At the DFT (r2SCAN) level, a threefold-coordinated Si atom with one dangling bond and three Si neighbours, near the interface between Al2O3 and Si(001) (0.5 Å into the Si from interface 2, the lower (001) face of Si against Al2O3, total charge 0, reaction: Si-H + HF → Si-F + H2) (remark: one path at one site in one model; not checked against measurements) shows a relative energy of the initial configuration (zero: neutral passivated defect alone + gaseous HF) of -0.21 eV, an energy at the top of the reaction barrier, taking the isolated uncharged passivated site plus HF in vacuum as zero of 1.09 eV, an energy of the reaction end point, taking the isolated charge-neutral passivated site plus HF(g) as zero of -0.75 eV and a total-energy change from separated reactants to separated products of -1.07 eV.
According to HISS, a Si-centred dangling bond with C₃ back-bonds near the nitrogen-incorporated SiO2/4H-SiC polar-face interfaces (0.7 Å into the 4H-SiC from interface 1, the Si face, (0001), of 4H-SiC against nitrided SiO2, total charge 0, reaction: Si-H + HF → Si-F + H2) (remark: one path at one site in one model; not checked against measurements) has a relative energy of the initial configuration (zero: neutral passivated defect alone + gaseous HF) of 0.02 eV, an energy at the top of the reaction barrier, taking the isolated uncharged passivated site plus HF in vacuum as zero of 1.90 eV and a total-energy change from separated reactants to separated products of -1.18 eV.
According to hybrid DFT (HSE06), a Si₂Ge≡Si• defect at the SiO2/Si0.5Ge0.5(001) interface, Si0.5Ge0.5 pseudomorphic to Si (0.8 Å into the Si0.5Ge0.5 from interface 2, total charge 0, reaction: Si-H + HF → Si-F + H2) (remark: one path at one site in one model; the reactants have a lower arrangement; not checked against measurements) has a relative energy of the initial configuration (zero: neutral passivated defect alone + gaseous HF) of 0.16 eV.
According to DFT (r2SCAN), a threefold-coordinated Si atom with one dangling bond and three Si neighbours, near the interface between HfSiO4 and Si(001) (0.5 Å into the Si from interface 2, the lower (001) face of Si against HfSiO4, total charge 0, reaction: Si-H + HF → Si-F + H2) (remark: one path at one site in one model; not checked against measurements) has a relative energy of the initial configuration (zero: neutral passivated defect alone + gaseous HF) of -0.32 eV, an energy at the top of the reaction barrier, taking the isolated uncharged passivated site plus HF in vacuum as zero of 1.11 eV, an energy of the reaction end point, taking the isolated charge-neutral passivated site plus HF(g) as zero of -0.83 eV and a total-energy change from separated reactants to separated products of -0.98 eV.